DFT results

[PET-OMat-S+D3(BJ) (machine-learned potential)] Zn4Mg4TeSe7 (space group Pm): Hill-averaged shear modulus GH = 18.44 GPa, VRH Young's modulus = 49.49 GPa, highest Gamma-point phonon wavenumber of the calculated cell = 334.2 1/cm, MgZnSe2–MgZnTe2 mixing energy (P3m1 endmembers as reference) = 21.37 meV/atom